Calculated properties

compound  space group  case  functional  remark  result
gaseous [LuH3]2  -  -  PBE0-D3(BJ)  -  shortest Lu-H distance (centre to ligand) 1.951 Å; longest Lu-H distance (centre to ligand) 2.087 Å; intrinsic atomic orbital charge on the central Lu 0.94 e; Bader charge on the central Lu 1.90 e; distance between the two central atoms 2.674 Å
the gas-phase dissociation SiFBr2 → SiBr2 + F  -  -  r2SCAN-D4//ωB97X-D3(BJ)  not checked against measurements  bond dissociation energy at 0 K 4.87 eV
scission of SiFI3* into SiI3* and F* on Si-terminated MnP-type RhSi(011) (cell axes ordered b < a < c)  -  -  harmonic transition-state theory on r2SCAN+rVV10//rev-vdW-DF2  the same calculation in rev-vdW-DF2 missed its lab check on barriers; the path may rise further; only an estimate, as no saddle converged; a reactant or product has no intact minimum; further bonds break past the saddle  log10 of the forward rate constant in s⁻¹ (200 °C) 8.2; log10 of the forward rate constant in s⁻¹ (300 °C) 8.9; log10 of the forward rate constant in s⁻¹ (400 °C) 9.5; log10 of the reaction probability per collision from the gas (300 °C) -0.7
β-Si3N4  P63/m  Re on Si's site, net spin 1 μB at charge -4 and 2 μB at charge -5, in a metastable form at charge -5  DD-r2SCAN  one charge is never the lowest (negative U); an unsure charge correction; such values missed their lab check  vertical photoionization energy (electron release from charge -5) 1.54 eV; vertical emission energy if radiative (hole capture at charge -5) 5.41 eV